Crystal, Case, Functional, Remark, ΔE_seg vs. mid-slab site (< 0 if segregation is favored) [eV per Al]
unsupported (001) nanosheet comprising 6 cationic layers of orthorhombic Pca21-HfO2, "polar axis c, 1×2 cell, with 2 × (OH⁻ added on the positive face and H⁺ added on the negative face), doped with 1 Al for Hf and 1 F for O per 52 Å² cell, dopants in the outermost cation layer at the polarization's negative face", r²SCAN on r²SCAN+rVV10 geometries, the same calculation in r2SCAN+rVV10 missed its lab check, -1.577